Simulation summary

A15 V3Co, at the r2SCAN equilibrium geometry
functional: PBEsol + Boltzmann transport with a constant relaxation time
remark: the same calculation in r2SCAN missed its lab check on Hall coefficients for a constant mean free path
weak-field ordinary Hall coefficient at 295 K: -0.185 ×10⁻¹⁰ m³/C

a-Si3N4 with 4.3 NH2/nm² and 4.3 NH/nm², C atom (in C4F5; bonded to F and C, and to N of the surface) of reacted hexafluorobutadiene (split into C4F5 (on N) and F (on Si)), at a coverage of 0.86/nm²
functional: HSE06 ΔSCF on r2SCAN+rVV10 geometries
remark: its lab check passed, but had no case like this; one small patch, and a learned potential made the glass; the surface is metastable, as it has a lower form; other products may be lower
C 1s core ionization energy (relative to the vacuum level of the surface with no adsorbate, calibrated using one experimental peak): 292.32 eV

interstitial-type O defect near the boundary of non-crystalline Al2O3 on non-crystalline InGaZnO4, d = 5.0 Å from interface 2 into a-Al2O3, first shell: 2 Al / 1 O (charge 0), 3 Al (charge -2)
functional: TASK
remark: one site in one model; shallow levels aren't counted
thermodynamically stable charge state with EF at the valence band maximum of amorphous InGaZnO4: 0.00 e
stable charge state with the Fermi level at the conduction band minimum of a-InGaZnO4: -2 e

individual Ar atom on a defect-free, free-standing trigonal prismatic (1H) WS2 monolayer
functional: HSE06-D3(BJ) on r2SCAN+rVV10 geometries
remark: r2SCAN+rVV10 missed its lab check on the few such cases measured; partly strain, at r2SCAN+rVV10's lattice constant
ETS − E_sheet − E_gas for permeation: 14.58 eV
Ea for membrane permeation (from the physisorbed state): 14.71 eV

reaction 13/5 Al(CH3CH(CH2)CH3)3(g) + Ni(CH2CHCH2)Cp(g) → NiAl(s) + 8/5 AlCp(g) + 39/5 CH3C(CH2)CH3(g) + 49/10 H2(g)
functional: optB88-vdW//rev-vdW-DF2
remark: this method missed its lab check, putting depositions too far uphill
electronic reaction energy ΔEr: 5.22 eV
ΔG_rxn (200 °C, each gas at 1 bar): -3.47 eV
ΔG_rxn (300 °C, each gas at 1 bar): -5.00 eV
ΔG_rxn (400 °C, each gas at 1 bar): -6.53 eV

Mo(110) with half a monolayer of O adsorbed at three-fold hollows in a (2×1) pattern, N atom (bonded to H and 2 C) of intact adsorbed imidazole, at a coverage of 0.89/nm²
functional: r2SCAN ΔSCF on r2SCAN+rVV10 geometries
remark: its lab check passed, but had no case like this; at best metastable, as a reacted form is lower
N 1s XPS peak position on a Fermi-referenced binding-energy scale calibrated with one measured line: 401.28 eV

bixbyite diindium trioxide, complex formed by an In vacancy and a Mg-for-In substitution, charge 0, spin 1, on the In site with 6 O at a mean 2.18 Å and the In site with 6 O at a mean 2.19 Å, about C1 symmetry, nucleus: O with 3 In at 2.07 to 2.15 Å, 2.82 Å from the atom with the most spin
functional: HSE06
integrated p spin density inside the atomic PAW sphere: 0.025 electrons

Sr3Hf2O7 member of the Ruddlesden-Popper homologous series, (001)-oriented film under -2% biaxial strain, space group C2/c, axes of the ideal Ruddlesden-Popper cell with a ≤ b
functional: PBEsol
remark: the same calculation in PBEsol on the r2SCAN+rVV10 structure missed its lab check
electronic contribution to the permittivity along a: 4.22
ε∞ along b: 4.22
ε∞ along c: 4.26

amorphous In-Ga-Zn oxide (In:Ga:Zn = 10:1:1), O atom (bonded to 4 In; 2.85 Å from the defect) at an O vacancy (charge 0; the missing O was bonded to 2 In and 1 Ga; nearest metals Ga at 1.8 Å, In at 2.1 Å, In at 2.6 Å, In at 3.1 Å and In at 3.2 Å)
functional: LAK on r2SCAN geometries
remark: such values missed their lab check; a learned potential made the glass; it may ionize in a larger cell
¹⁷O C_Q: 2.22 MHz

rupture of the Si–O linkage in an anionic cluster model of borosilicate glass, SiF3-OB(OH)3⁻, by HF with water as solvent, 1 M etchant, 3 more waters treated explicitly, associative channel
functional: B3LYP-D4/C-PCM
remark: this method missed its lab check
G(top) − G(bottom) at 25 °C for the two points that set the ωB97M-V barrier: 29.1 kJ mol⁻¹

4H-carborundum in P6_3mc, Mn-for-Si substitution, at the h site of Si, total magnetic moment 4 μ_B for q = -1 and 5 μ_B for q = -2
functional: HSE06 + one-dimensional multiphonon theory
remark: such values missed their lab check badly, and real capture can be far faster
direct nonradiative multiphonon electron capture cross section at room temperature, initial charge state -1: 2.6e-19 cm²
direct nonradiative multiphonon electron capture cross section at T = 150 K, initial charge state -1: 5.5e-20 cm²
direct nonradiative multiphonon electron capture cross section at T = 450 K, initial charge state -1: 7.5e-19 cm²
electron capture coefficient Cn at room temperature by direct multiphonon capture, initial charge state -1: 5.2e-12 cm³/s
Eσ for electron capture near 300 K, initial charge state q = -1: 0.06 eV

amorphous In-Zn-O with In:Zn = 1:1, random atom, defectless
functional: HSE06 ΔSCF on r2SCAN geometries
remark: not checked against measurements; a learned potential made the glass
avg. ΔBE(O 1s) (4 sites bonded to 4 In, vs. mean O BE of the defect-free film): -0.13 eV
O 1s core-level shift (CLS) from the mean O 1s binding energy of the defect-free film, averaged over the 4 sites with 1 In and 3 Zn nearest neighbours: -0.07 eV
average Zn 2p chemical shift from the mean zinc binding energy in the defect-free film (8 sites): 0.06 eV
lowest of 8 site-resolved zinc 2p binding-energy shifts, with the zinc mean in the defect-free film taken as zero: -0.32 eV
Zn 2p core-level binding energy shift relative to the Zn average in the defect-free film (maximum over 8 sites): 0.33 eV
1σ of the Zn 2p CLS (N = 8 sites): 0.23 eV

oxygen vacancy near the interface of nitridation-treated SiO2 on the polar surfaces of 4H-SiC, SiO2/Si-face 4H-SiC(0001) after nitridation, within the amorphous SiO2 layer 4.6 Å from interface 1, bonded neighbors of the site: 2 Si
functional: HSE06
remark: one site in one model; one charge is only metastable; this method missed its lab check; includes rebonding
vertical charge transition level (charge -1 to 0) above the valence-band maximum of 4H-SiC: 2.31 eV
relaxation energy after the vertical transition from charge -1 to 0: 1.79 eV
mass-weighted distortion ΔQ (0/-1): 6.8 amu^½ Å

HfO2 on Al2O3 (both amorphous), O atom (bonded to 3 Al at 1.73 to 1.89 Å; 1.8 Å from the defect's centre; 3.1 Å into the amorphous Al2O3 from the interface) at an O vacancy (charge +2; 1.9 Å into the amorphous Al2O3 from the interface) in a stack
functional: HSE06
remark: one small model of the interface; includes a wider rearrangement of the stack
ground-state IAO charge of O: -0.89 e

SiGe (F-43m) with a substitutional indium concentration of 1.5×10²¹ cm⁻³ (6.25% of the silicon sublattice), chemically ordered alloy, periodic neutral impurities, r2SCAN lattice of the undoped host, spin-orbit coupling neglected
functional: r²SCAN
remark: the same calculation in HSE06 missed its lab check
calculated Eg(doped) − Eg(undoped), taken between host-like band edges: -0.161 eV

the reaction CH3C(CH)OH* → CH2C(CH)OH* + H* on Ru(10-11)
functional: harmonic transition-state theory on r2SCAN+rVV10//rev-vdW-DF2
remark: the same calculation in rev-vdW-DF2 missed its lab check on barriers
lg(k_fwd/s⁻¹) at 200 °C: 7.0
lg(k_fwd/s⁻¹) at 300 °C: 8.0
lg(k_fwd/s⁻¹) at 400 °C: 8.7
log10 of the site-normalized backward rate constant in s⁻¹ at unit coverages, 300 °C: 2.4